DFT results

amorphous InZnO_x (In/Zn = 1/2), Zn atom (neighbours O at 1.94, 1.99 and 2.01 Å; H at 1.68 Å; nearest metal Zn at 2.94 Å; 1.68 Å from the defect) at an O vacancy holding two H (charge +2; as one H on metal and a hydroxyl; the missing O was bonded to 2 In and 2 Zn; nearest metals Zn at 1.9 Å, In at 2.4 Å, Zn at 2.7 Å, In at 2.7 Å and Zn at 3.1 Å)
functional: HSE06 on r²SCAN geometries
remark: such values missed their lab check; a learned potential made the glass
quadrupole coupling C_Q of ⁶⁷Zn: -15.9 MHz
field-gradient asymmetry η: 0.66

clean (001) face of HfO2 in the monoclinic phase, surface O atom (bonded to 2 Hf, and to Al of the adsorbate; 0.1 Å above the adsorbate-free surface's top heavy atom) beside intact adsorbed AlMe2Cl, coverage 0.95 per nm²
functional: r²SCAN ΔSCF on r²SCAN+rVV10 geometries
remark: its lab check passed, but had no case like this; the surface is metastable, as it has a lower form; a bond of the surface opens
core-level O 1s binding energy (from the vacuum level of the adsorbate-free surface, calibrated to one measured line): 536.13 eV
core-level O 1s binding-energy shift (relative to the substrate's own line): 0.08 eV
initial-state part of the O 1s shift (relative to the substrate's own line): -0.30 eV
final-state (screening) part of the O 1s shift (relative to the substrate's own line): 0.38 eV